r2SCAN on HSE06 geometries run on θ-Al2O3, V_Al, charge +1, spin 1, on the Al site with 4 O at a mean 1.77 Å, about C1 symmetry, nucleus: O with 4 Al at 1.80 to 2.04 Å, 2.63 Å from the atom with the most spin (remark: the state is in doubt; in a test radical the isotropic part was over 25% off the all-electron value) finished: ¹⁷O A_iso = -4.19 MHz, anisotropic ¹⁷O hyperfine coupling constant b (A∥ = a + 2b) = -3.33 MHz
PBEsol on HSE06 geometries run on rutile GeO2 (space group P42/mnm), F on O's site next to a vacancy of Ge, charge -2, spin 1/2, about Cs symmetry, nucleus: O with 3 Ge at 1.87 to 1.92 Å, 2.65 Å from the atom with the most spin, mean of 2 alike finished: ¹⁷O A_iso = -0.41 MHz, anisotropic ¹⁷O hyperfine coupling constant b (A∥ = a + 2b) = -5.01 MHz, ¹⁷O CQ = 7.08 MHz, local spin population from Voronoi analysis = 0.028 electrons